DFT results

Crystal  Case  Theory  Remark  Result
dissociation of adsorbed O₂ into 2 O adatoms on Ru(0001) with CH₃ preadsorbed at 5.9 nm⁻²  surface cell area 1.02 nm²  rev-vdW-DF2  this method missed its lab check on clean surfaces' barriers  reverse activation barrier from the separately adsorbed products 3.33 eV
I-precovered Mo(110) (6.2 × 10¹⁴ I cm⁻²): H₂* → 2 H*  surface cell area 1.12 nm²  RPBE//rev-vdW-DF2  -  reverse activation barrier from the separately adsorbed products 1.07 eV; energy of the transition state relative to the gas-phase reactant 0.20 eV; energy of the transition state less that on the clean surface, both relative to the gas 0.34 eV
elementary step SiH₃Cl* → SiH₂Cl* + H* on CoSi(100) (Co/Si termination, CH₂CHCH₂ precoverage 3.4 nm⁻²)  surface cell area 1.17 nm²  RPBE//rev-vdW-DF2  the layer rearranges into a higher form than its reference, and a lower one may exist  reverse activation barrier from the separately adsorbed products 0.58 eV; energy of the transition state relative to the gas-phase reactant 0.70 eV; energy of the transition state less that on the clean surface, both relative to the gas 1.09 eV
dissociation of adsorbed CH₃CH₂OH into CH₃CHOH* and H* on Ir(111) bearing 1.9 hexafluoroacetylacetonate per nm²  1.61 nm² cell, hfac: hexafluoroacetylacetonate  RPBE//rev-vdW-DF2  the barrier may be too high, as the path starts above the reactants' lowest state  reverse activation barrier from the separately adsorbed products 0.41 eV
the reaction Rh(Cp)* → Rh(cyclo[CCHCHCHCH])* + H* on Al/Rh-terminated RhAl(110) precovered with 2.0 Al(CH3) per nm²  1.01 nm² cell  optB88-vdW//rev-vdW-DF2  the same calculation in rev-vdW-DF2 missed its lab check on clean surfaces' barriers; an adsorbed state may be short-lived  reverse activation barrier from the separately adsorbed products 0.58 eV
surface reaction SiH₂Cl₂* → SiH₂Cl* + Cl* over Si-terminated CoSi₂(111) with a preadsorbed Cl density of 9.0 per nm²  surface cell area 1.12 nm²  r2SCAN+rVV10//rev-vdW-DF2  the same calculation in rev-vdW-DF2 missed its lab check on clean surfaces' barriers; the surface itself rearranges; the layer rearranges into a higher form than its reference, and a lower one may exist; the barrier may be too high, as the path starts above the reactants' lowest state; may include a further rebuilding of the surface  reverse activation barrier from the separately adsorbed products 1.76 eV
surface Al(CH₃)₃ splitting into Al(CH₃)₂ and CH₃, all adsorbed, on Al/Ni-terminated NiAl(110) precovered with 7.5 CH₃ per nm²  surface cell area 0.94 nm²  RPBE//rev-vdW-DF2  the layer rearranges into a higher form than its reference, and a lower one may exist; an adsorbed state may be short-lived; the layer rearranges into a lower form than its reference; the layer has a lower arrangement that the search missed; the barrier may be too high, as the path starts above the reactants' lowest state; the saddle has no imaginary mode on a rigid slab  reverse activation barrier from the separately adsorbed products 0.98 eV
bond scission in MoBr₃* yielding MoBr₂* + Br* on Si-terminated Mo₃Si(110) after adsorption of an additional 17.7 Si atoms nm⁻²  surface cell area 1.35 nm²  rev-vdW-DF2  this method missed its lab check on clean surfaces' barriers; the surface itself rearranges; the search may have missed a lower arrangement of the layer  reverse activation barrier from the separately adsorbed products 0.46 eV; energy of the transition state less that on the clean surface, both relative to the gas 0.22 eV
SiH₂I₂* → SiHI₂* + H* over Si-terminated tetragonal WSi₂(112) in the presence of 6.4 CH per nm²  surface cell area 1.24 nm²  RPBE//rev-vdW-DF2  the surface itself rearranges; the layer rearranges into a higher form than its reference, and a lower one may exist; the saddle is mainly another motion than the bond's breaking  reverse activation barrier from the separately adsorbed products 1.55 eV; energy of the transition state less that on the clean surface, both relative to the gas 0.60 eV
surface reaction SiH₂I₂(ads) → SiHI₂(ads) + H(ads) on NiSi(111) (Ni/Si termination, Ni precoverage 7.8 nm⁻²)  surface cell area 1.16 nm²  optB88-vdW//rev-vdW-DF2  the same calculation in rev-vdW-DF2 missed its lab check on clean surfaces' barriers; an adsorbate has partly split; an adsorbed state may be short-lived; the path may rise further; only an estimate, as no saddle converged; further bonds break past the saddle; the top lies below the separated reactants or products  reverse activation barrier from the separately adsorbed products -0.23 eV
elementary step Si₃H₈* → SiH₃SiH₂SiH₂* + H* on NbSi₂(101̄2) (Si termination) with CH₃ pre-adsorbed at 7.8 per nm²  surface cell area 1.53 nm²  optB88-vdW//rev-vdW-DF2  the same calculation in rev-vdW-DF2 missed its lab check on clean surfaces' barriers; the surface itself rearranges; an adsorbed state may be short-lived; may include a further rebuilding of the surface; getting through the layer probably has a higher barrier  reverse activation barrier from the separately adsorbed products 0.39 eV
surface step SiH₄* + F* → SiH₃* + HF* on Si-terminated tetragonal MoSi₂(112) with 16.9 F per nm² already adsorbed  surface cell area 1.24 nm²  RPBE//rev-vdW-DF2  the surface itself rearranges; the layer rearranges into a higher form than its reference, and a lower one may exist; the layer has a lower arrangement that the search missed; the layer rearranges into a lower form than its reference; may include a further rebuilding of the surface; the barrier may be too low, as DFT didn't follow the whole path  reverse activation barrier from the separately adsorbed products 1.43 eV